At the harmonic transition-state theory on r2SCAN+rVV10//rev-vdW-DF2 level, the reaction Ru(EtCp)2* + H* → Ru(EtCp)* + EtCpH* on Al-terminated RuAl(100) precovered with 13.6 H per nm² (1.61 nm² cell, EtCpH: 1-ethylcyclopentadiene) (remark: the same calculation in rev-vdW-DF2 missed its lab check on clean surfaces' barriers; only an estimate, as no saddle converged; may be too fast, as any rise to the separated fragments isn't counted) shows a log₁₀(k1/s⁻¹), forward step, per site with θ = 1 for each adsorbed reactant, T = 200 °C of -4.6, a log₁₀(k1/s⁻¹), forward step, per site with θ = 1 for each adsorbed reactant, T = 300 °C of -1.7 and a log₁₀(k1/s⁻¹), forward step, per site with θ = 1 for each adsorbed reactant, T = 400 °C of 0.3. At the r2SCAN meta-GGA level, Y on Al's site next to a vacancy of O in alpha-Al2O3 (R-3c) (charge +2) shows a QTAIM charge of a single O atom 2.8 Å away from the defect centre of -1.67 e, a QTAIM charge of a single Al atom 2.8 Å away from the defect centre of 2.48 e, a QTAIM charge of a single O atom 3.1 Å away from the defect centre of -1.58 e, a QTAIM charge of a single O atom 3.2 Å away from the defect centre of -1.69 e, a QTAIM charge of a single Al atom 3.4 Å away from the defect centre of 2.46 e and a q_Bader(O) for one atom 3.6 Å from the defect center (lower of 2 distinct values at this distance) of -1.67 e. According to r2SCAN meta-GGA, an O atom (neighbours Ga at 1.87 Å (which has 4 O), Ga at 1.89 Å (4 O), Ga at 1.93 Å (4 O); 1.67 Å from the defect) at an O vacancy (charge +2; the missing O was bonded to 1 In and 2 Ga; nearest metals Ga at 2.0 Å, Ga at 2.1 Å, In at 2.2 Å, Ga at 3.3 Å and Ga at 3.5 Å) in non-crystalline In-Ga oxide of metal composition In:Ga = 1:2 (remark: such values missed their lab check; a learned potential made the glass) has a nuclear quadrupole coupling constant C_Q of ¹⁷O of 5.96 MHz and a quadrupole asymmetry parameter η of 0.36. At the r2SCAN+rVV10 level, the etch step COF2(g) → COF (on 1 Ni and 1 O) + F (on 2 Ni), with the surface's Ni-O parted (COF2 breaking its C-F bond) on pristine NiO(100) surface (1.38 nm² supercell) (remark: not checked against measurements; no Hubbard U; the adsorbed state is a chemically bound adduct; the path starts from an adduct) shows a binding energy of the reactant on the surface before reaction (negative if bound) of -1.15 eV. According to optB88-vdW//rev-vdW-DF2, dissociation of adsorbed CH3N(CH)CH3 into adsorbed N(CH3)2 and CH on the Al-terminated (110) surface of D0₂₃ ZrAl3 (remark: the same calculation in rev-vdW-DF2 missed its lab check) has a forward barrier Ea,fwd, referenced to the adsorbed reactant of 0.68 eV. According to rev-vdW-DF2, the CH3OH* → CH2OH* + H* step on a θ-CuAl2(101) slab with mixed Al/Cu termination (remark: this method missed its lab check) has a forward barrier Ea,fwd, referenced to the adsorbed reactant of 1.75 eV and a transition-state level on the energy profile, with the gas-phase reactant as zero of 1.01 eV. According to ωB97X-D3(BJ), the protolysis reaction TaI5(g) + (CH3)3CNH2(g) → Ta((CH3)3CNH)I4(g) + HI(g) has an entropy of the singlet transition state relative to the separated reactants at 298 K and 1 bar of -184.3 J/(mol K) and a zero-point energy of the singlet transition state relative to the separated reactants of -12.9 kJ mol⁻¹. According to HSE06 hybrid DFT, Ba on Hf's site next to a vacancy of O in monoclinic HfO2 (P21/c) (charge +1, spin 1/2, on the O site with 3 Hf at a mean 2.08 Å, about C1 symmetry, nucleus: Hf with 7 O at 2.02 to 2.32 Å, 4.81 Å from the atom with the most spin) (remark: this charge is never the stable one; the isotropic part lacks core polarization) has a principal component of A(¹⁷⁷Hf) with the smallest absolute value of -0.65 MHz, a ¹⁷⁷Hf principal hyperfine coupling constant (middle by magnitude) of -0.76 MHz and a ¹⁷⁷Hf HFC principal value Aii (greatest in magnitude) of -0.81 MHz. At the r2SCAN+rVV10 level, cation-codoped polar orthorhombic HfO2 containing Al (12.5% of cation sites) and W (6.25% of cation sites) (relaxed lattice parameters and positions (zero stress), one Hf26Al4W2O64 SQS, no configurational averaging) shows an effective coordination number around Al of 5.1, a d_mean(Al), bond length of 1.928 angstrom, an effective coordination number around Hf of 6.4, a d_mean(Hf), bond length of 2.113 angstrom, an effective coordination number around W of 5.1 and a d_mean(W), bond length of 1.890 angstrom. According to RPBE//rev-vdW-DF2, the reaction MoH2Cp2* → MoH2(Cp)* + (Cp)* on Si-terminated tetragonal MoSi2(112) precovered with 6.1 Cl per nm² (supercell area of 1.65 nm²) (remark: the surface itself rearranges; the layer rearranges into a higher form than its reference, and a lower one may exist; the search may have missed a lower arrangement of the layer; may include a further rebuilding of the surface; DFT didn't follow the whole path) has a transition-state level on the energy profile, with the gas-phase reactant as zero of 4.45 eV. According to r2SCAN meta-GGA, Ti substituting for Mo at the coincidence interface of tetragonal MoSi2(110) with N-terminated TiN(111) (one solute atom per 0.71 nm², matched at 4:9 surface cells, rotated by 0.1°, TiN strained by 0.9% and 0.6%) (remark: this method missed its lab check; an idealized interface, with no sites tried inside the TiN; a lower, rearranged form isn't counted; the fracture surfaces are metastable) has a change in Griffith work of interfacial separation per solute atom (Rice-Wang, negative if embrittling), solute on the MoSi2 fracture surface of 0.97 eV and a solute-induced change in the work of separation per unit area, with the solute left on the MoSi2 fracture surface of 0.22 J/m2. According to r2SCAN meta-GGA, F on O's site in HfSiO4 (I41/amd) (net spin 0 μB at charge +1 and 1 μB at charge 0) (remark: one charge is never the lowest (negative U); this method missed its lab check) has a donor level (0/+1) above Ev of 5.32 eV and a donor level (0/+1) below Ec of 0.67 eV. According to r2SCAN meta-GGA, Zn_Hf near the a-HfO2/a-In3GaZn2O8 interface (a-HfO2 side of interface 1, 2.0 Å in, bonded to 8 O, EF = E_VBM of amorphous In3GaZn2O8, against elemental hcp Zn and hcp Hf) (remark: one site in one model; includes a wider rearrangement of the stack; not checked against measurements) has a formation energy (q = 0) of 8.87 eV. At the LAK on r2SCAN geometries level, an In atom (bonded to 6 O at 2.15 to 2.28 Å) in amorphous In-Ga-Zn-O (In:Ga:Zn = 1:3:6) (melt-quench model no. 5, without defects) (remark: such values missed their lab check, which had only other elements; a learned potential made the glass) shows a ¹¹⁵In nuclear quadrupole coupling constant (C_Q) of 112 MHz. According to PBEsol on r2SCAN+rVV10 geometries, the short-circuited Au/PbZr0.5Ti0.5O3/Au heterostructure (tetragonal P4mm film, all layers (001)-oriented) (16 cation planes thick, ending in (Zr,Ti)O2 below and PbO above, ordered alloy, fcc Au strained to fit the film, abrupt single-domain model, polarized toward the top interface) (remark: not checked against measurements; sensitive to the k-mesh) has an electric field across the film thickness (negative when opposing the polarisation) of -3.1 MV/cm. According to HISS, an N vacancy near the interface of HfO2 on GaN(0001) (1.5 Å into the GaN from interface 1, the Ga face, (0001), of GaN against HfO2, total charge +1, reaction: the N vacancy + H2 → 2 H on its cations) (remark: one path at one site in one model; the start was held apart, and is no minimum; may include a change elsewhere in the stack; the path dips below its end; not checked against measurements) has a total-energy change from initial to final state of -2.11 eV.